We ran r2SCAN+rVV10 on monoclinic BaLa4Se5 [C2/m] and found that its mean interband ε″ (800–2500 nm) is 7.8.

When rhombohedral TlMnSe2 [R-3m] is calculated with r2SCAN, the mean interband ε″ (800–2500 nm) is 17.

When hexagonal CaTiSe3 [P63/mmc] is calculated with r2SCAN+rVV10, the mean interband ε″ (800–2500 nm) is 10.

We ran r2SCAN on orthorhombic Ba2Rh5As4 [Fmmm] and found that its mean interband ε″ (800–2500 nm) is 29.